Simulation summary

Task: estimate the r²SCAN result for Cr3BO6 (Pnma).
Answer: density 4.77 g/cm^3, energy relative to competing phases 20 meV per atom and cohesive energy E_c 5.83 eV atom⁻¹

Task: estimate the r²SCAN result for Fe4AlGe (P3m1).
Answer: density 7.28 g/cm^3, energy relative to competing phases 100 meV per atom, cohesive energy E_c 4.40 eV atom⁻¹ and total DOS at the Fermi energy 0.84 per eV per atom